Calculated properties

Rb3Mn2Br2Cl5 (space group I4/mmm); r²SCAN+U+rVV10; cell volume per atom 28.4 Å³/atom
Zr4AlC2 (space group Cmcm); r²SCAN; CIELAB lightness 72; redness (a*) -2; CIELAB b* 0.00; CIE 1976 a,b chroma 2
C4H12FNO4Os (space group Aem2); r²SCAN+rVV10; number of 2p electrons per carbon atom in filled states 3.2; mean energy of the filled carbon 2p states measured from the valence band edge -3.56 eV; number of 2p electrons per oxygen atom in filled states 4.6; mean energy of the filled oxygen 2p states measured from the valence band edge -2.16 eV; number of 2p electrons per fluorine atom in filled states 5.7; mean energy of the filled fluorine 2p states measured from the valence band edge -0.83 eV
Ba3Sn2Bi2 (space group C2/m); r²SCAN+rVV10; number of 5p electrons per barium atom in filled states 6.0; Ba 5p-band center vs. EF (occupied states) -14.15 eV; number of 5s electrons per tin atom in filled states 1.7; Sn 5s-band center vs. EF (occupied states) -7.04 eV; number of 5p electrons per tin atom in filled states 3.2; Sn 5p-band center vs. EF (occupied states) -2.15 eV
GdSbAt6 (space group C2); r²SCAN+rVV10; E_VBM − E_VBM(opposite spin) 0.03 eV; fully spin-polarised energy range at the bottom of the conduction band 0.15 eV
Sr3Ca12Ag (space group P4/mmm); r²SCAN; average Bader volume of Sr 32.8 Å3; average Bader volume of Ca 43.3 Å3; average Bader volume of Ag 65.2 Å3
Ag2TaV2S6 (space group P-1); r²SCAN; elastic stiffness constant C11 121 GPa; elastic stiffness constant C12 34.0 GPa; elastic stiffness constant C13 44.6 GPa; elastic stiffness constant C22 99.6 GPa; elastic stiffness constant C23 43.8 GPa; elastic stiffness constant C33 111 GPa
MgPd5Te (space group P4/mmm); r²SCAN; ε2^inter(3 eV) 10; ε2^inter(5 eV) 5.0